Formula  Case  Method  Remark  Energy gain on capture of a free H atom (positive if bound) without change of the charge state 0 [eV]  Binding energy relative to an isolated H atom with the Fermi level at the conduction band minimum of In0.5Ga0.5As (positive = bound) [eV]
regular As-As bond with added H near the interface of Al2O3 on As-terminated In0.5Ga0.5As(001)  depth 1.2 Å in In0.5Ga0.5As from interface 2, between its lower As-terminated (001) face and Al2O3  HISS  one site in one model; a lower state of another sort isn't counted; includes a wider rearrangement of the stack; not checked against measurements  2.15  2.50